Computed values

r²SCAN+D3(BJ)-ATM gives Au2GaAlO4 in Pmma a volume of 11.5 Å3/atom.
OFR2 gives Ta5Pd2 in I4/mmm (+0.8% biaxial strain in the (001) plane) a N(E) within ~0.2 eV of EF of 0.845 states/eV per atom, an E_strained − E_unstrained of 1.884 meV/atom and a mean in-plane stress σ∥ (positive = tensile) of 2.177 GPa.
rev-vdW-DF2 predicts that rhombohedral Ge2S3 in R-3m has a volume of 19.6 Å3/atom.
HSE06 hybrid DFT gives rhombohedral Cd2Fe3Si in R-3m (+2.4% biaxial strain in the (0001) plane, other dimensions held) a frequency of the lowest Γ-point optical mode (negative values denote imaginary frequencies) of 95.44 cm^-1.